compound  case  method  remark  shortest bond length Zn-C [Å]  longest bond length Zn-C [Å]  shortest bond length Zn-Ni (to the surface) [Å]  longest bond length Zn-Ni (to the surface) [Å]  bond length Zn-Si (to the surface) [Å]  height above the adsorbate-free surface's top heavy atom [Å]
bare NiSi(010), in the setting Pnma, whose b is the shortest axis  Zn atom (bonded to 2 C, and to 2 Ni and Si of the surface) of intact adsorbed ZnEt2, coverage 0.44 per nm²  r²SCAN+rVV10  the thin slab distorts; the surface is metastable, as it has a lower form; at best metastable, as a reacted form is lower  2.00  2.13  2.40  2.65  2.51  1.6